At the AM05 level, a (100)-oriented surface of Ba$_3$Pd$_7$In$_2$ in C2/m (14.0 Å thick) (remark: doubtful: it includes the strain energy of another functional's geometry) shows a surface energy of 0.96 J/m2.
According to v2-sregTM, SmOF in Pnma has a net moment of 1.67 μB/atom.
At the PET-OMAD-S (machine-learned potential) level, ordered In$_{0.4}$Al$_{0.6}$P in R3m shows an elastic Debye temperature of 382.0 K.
According to HSEsol, Hf$_2$Ta$_2$C$_3$N in Pmmm has a density of states within about 0.4 eV of the Fermi level of 0.184 states/eV per atom.